Within PET-OMat-S (machine-learned potential), a 2D sheet of GeSe$_4$Sn$_3$Te$_4$ is found to have a formation energy of -0.14 eV/atom.
Within DFT (PBE), a 2D sheet of Ge$_5$S$_3$Se$_3$Sn is found to have a formation energy of -0.26 eV/atom.
Within PET-OMat-S (machine-learned potential), TiNbSiGe (Pmmn) is found to have a formation energy of -0.41 eV/atom.
Bi$_3$Cl$_{12}$Y (Im-3m, no. 229) was studied in DFT-LDA, where its formation energy equals -1.40 eV/atom.
ordered RuGe$_{0.5}$Si$_{0.5}$ (P2$_1$, no. 4) was studied in rSCAN (remark: doubtful: it includes the strain energy of another functional's geometry), where its formation energy equals -0.44 eV/atom.
CaLi$_4$MgSi$_2$ (R3m, no. 160) was studied in DFT (PBE) (remark: doubtful: it includes the strain energy of another functional's geometry), where its formation energy equals -0.19 eV/atom.
I$_2$Pd$_5$Sc (I4/mmm, no. 139) was studied in DFT-LDA, where its formation energy equals -0.69 eV/atom.
GeO$_6$SiSn (P1, no. 1) was studied in SevenNet-0 (machine-learned potential), where its formation energy equals -1.95 eV/atom.
Within DFT (PBEsol), PdNiSi (Amm2) is found to have a formation energy of -0.63 eV/atom.
Sr-122 (SrFe$_2$As$_2$) (I4/mmm, no. 139) was studied in PET-OMat-S (machine-learned potential), where its formation energy equals -0.52 eV/atom.
Within DFT-LDA, ordered In$_{0.5}$Ga$_{0.5}$Sb (Pmn2$_1$, no. 31) is found to have a formation energy of -0.10 eV/atom.
Within PBE+D3(BJ), a 2D sheet of S$_8$Sn$_3$Zr (P2/m, no. 10) (1L) is found to have a formation energy of -0.72 eV/atom.
Within r2SCAN+D3(BJ)-ATM, InN$_3$ScY (Imm2, no. 44) is found to have a formation energy of -1.37 eV/atom.
GeSi$_3$Sn$_2$ (P3m1, no. 156) was studied in revPBE (remark: doubtful: it includes the strain energy of another functional's geometry), where its formation energy equals 0.16 eV/atom.
A 2D sheet of BiGe$_2$Sb$_3$Te$_8$ (Cm, no. 8) (1L) was studied in MACE-MPA-0 (machine-learned potential) (remark: doubtful: it includes the strain energy of another functional's geometry), where its formation energy equals -0.15 eV/atom.
MoNb$_2$S$_8$W (Pmm2, no. 25) was studied in r2SCAN+rVV10 (remark: doubtful: it includes the strain energy of another functional's geometry), where its formation energy equals -1.11 eV/atom.
Within DFT-LDA, Ba$_2$HfO$_{12}$Sr$_2$Zr$_3$ (P4mm, no. 99) (remark: doubtful: it includes the strain energy of another functional's geometry) is found to have a formation energy of -3.88 eV/atom.
Within PET-OMAD-S (machine-learned potential), CuScSi (P-62m, no. 189) is found to have a formation energy of -0.73 eV/atom.
Within r2SCAN meta-GGA, cotunnite-type ZrO2 (Pnma) (remark: doubtful: it includes the strain energy of another functional's geometry) is found to have a formation energy of -3.71 eV/atom. Experimentally, ZrO2 (phase not stated) has a formation enthalpy of -1097 kJ/mol (298 K).
YLuSc2O6 (R3) was studied in LAK (remark: doubtful: it includes the strain energy of another functional's geometry), where its formation energy equals -3.85 eV/atom.
Within RPBE, Ti2CSi (Pmc21) (remark: doubtful: it includes the strain energy of another functional's geometry) is found to have a formation energy of -0.45 eV/atom.
Within DFT (PBE), Pt2Mo-type MoNi$_2$ (remark: doubtful: it includes the strain energy of another functional's geometry) is found to have a formation energy of -0.06 eV/atom.
A 2D sheet of CoFeO$_4$ (P2/m, no. 10) (1L) was studied in r2SCAN+rVV10 (remark: doubtful: it includes the strain energy of another functional's geometry), where its formation energy equals -1.15 eV/atom.
Within DFT (PBEsol), ScInGa2O6 (P-3m1) is found to have a formation energy of -2.31 eV/atom.
AgBiK$_2$ (Cmcm, no. 63) was studied in r2SCAN meta-GGA (remark: doubtful: it includes the strain energy of another functional's geometry), where its formation energy equals -0.42 eV/atom.
Within r2SCAN meta-GGA, Br$_2$ClH$_8$ILi$_4$O$_4$ (Pm, no. 6) (remark: doubtful: it includes the strain energy of another functional's geometry) is found to have a formation energy of -1.38 eV/atom.
Within DFT-LDA, L12 AlZr$_3$ (remark: doubtful: it includes the strain energy of another functional's geometry) is found to have a formation energy of -0.33 eV/atom.
Within rev-vdW-DF2, AsGe$_2$V (R3m, no. 160) is found to have a formation energy of 0.10 eV/atom.
La4TeS3O4 (Cm) was studied in MACE-MPA-0 (machine-learned potential), where its formation energy equals -2.69 eV/atom.
C$_3$HfTa$_2$ (I4/mmm, no. 139) was studied in MACE-MPA-0 (machine-learned potential), where its formation energy equals -0.81 eV/atom.
GeNiRuSi (P2$_1$, no. 4) was studied in vdW-DF (remark: doubtful: it includes the strain energy of another functional's geometry), where its formation energy equals -0.18 eV/atom.
As$_2$Ca$_3$Hg$_3$P (P-62m, no. 189) was studied in DFT (PBEsol), where its formation energy equals -0.65 eV/atom.